{"compound": "amorphous InGaZnO4", "system": "O atom (bonded to 1 In and 2 Ga; 2.57 Å from the defect) at interstitial H (charge -1; as H on metal; nearest metals Zn at 1.7 Å, Ga at 1.9 Å, In at 3.0 Å, In at 3.3 Å and Zn at 3.4 Å)", "method": "HSE06 on r2SCAN geometries", "remark": "such values missed their lab check; a learned potential made the glass; usually not the lowest form at this charge", "quadrupole coupling C_Q of ¹⁷O [MHz]": 6.03}
{"compound": "one Sn atom on free-standing pristine monolayer 1T-SnS2", "method": "RPBE on r2SCAN+rVV10 geometries", "remark": "not checked against measurements; may not be converged; the highest hop lies on one face, not in the crossing", "barrier to pass through the sheet from where it lands [eV]": 1.47}
{"compound": "S at the Σ13 (510)[001] symmetric tilt grain boundary in fcc Cu", "system": "substituting for Cu, 1.02 solute atoms per nm²", "method": "r2SCAN meta-GGA", "shortest S-Cu distance [Å]": 2.28, "Bader charge of the S solute [e]": -0.78, "expansion normal to the boundary, relative to the clean one [Å]": 0.01}
{"compound": "O2 adsorbed on bare GaN(10-10)", "system": "coverage 1.01 per nm², intact", "method": "ωB97M-V//r2SCAN+rVV10", "remark": "not checked against measurements", "adsorption energy (negative if bound) [eV]": -0.84}